Computed values

MgGa2Te2Se2 [P1], wavelength: 2090 by crystal optics for second-harmonic generation (r²SCAN+rVV10's bands, shifted to HSE06's gap) => birefringence Δn at 2090 nm 0.117, short-wavelength phase-matching limit of the SHG output 701 nm